Computed values

Ga2Se2Te (space group I41md), biaxially strained by +4.5% in the (100) plane by BLYP → theoretical Eg^dir 0.841 eV
AlB2P3 (space group P3m1), -1.5% uniaxial deformation along [0001] by HSEsol → theoretical band gap 0.9 eV
CuNi2Y3 (space group P4/mmm) by DFT-PBEsol (remark: without LO-TO splitting) → ω_max(Γ) 178 cm^-1
Co2Mo3Ni (space group P-6m2) by PBEsol+SOC → net magnetic moment μ 0.2 μ_B/atom
Pt3InSb (space group P-6m2) by MACE-MPA-0 (machine-learned potential) → lowest optical phonon frequency at Γ (imaginary shown as negative) 42.69 cm^-1
Ba4As2HBr (space group R-3m) by DFT-PBEsol → bulk elastic modulus 20 GPa
NbPd2Pt (space group P4/mmm) by DFT-r2SCAN → formation enthalpy -0.4 eV atom⁻¹
AuCa2Sn (space group P4/mmm) by rev-vdW-DF2 (remark: doubtful) → mean Fermi velocity ⟨vF⟩ 6.929 10⁵ m/s
Cs3NaS (space group Pm-3m) by PET-MAD-S 1.6 (machine-learned potential) (remark: without LO-TO splitting) → ω_max(Γ) 117 cm^-1
AgCu3Fr2Rb2Te4 (space group Cm) by DFT-HSE06 → highest Γ-point phonon frequency of the simulation cell 168.3 cm^-1, energy of mixing ΔE_mix (reference states: FrRbAg2Te2 and FrRbCu2Te2, both in space group P-3m1) 7.844 meV per atom
HfOZr (space group P3m1), +3.6% shear, axes [0001] and [1-100] by DFT (LDA) → electronic density of states near the Fermi level (within about 0.2 eV) 0.301 states/eV per atom, mean Fermi velocity ⟨vF⟩ 4.910 10⁵ m/s, E_strain 6.015 meV per atom, shearing stress 3.517 GPa
BiHfNi (space group F-43m), biaxially strained by -3% in the (110) plane by DFT-PBEsol → electronic density of states near the Fermi level (within about 0.2 eV) 0.558 states/eV per atom, mean Fermi velocity ⟨vF⟩ 4.837 10⁵ m/s, E_strain 19.72 meV per atom, mean biaxial stress (tension positive) -5.702 GPa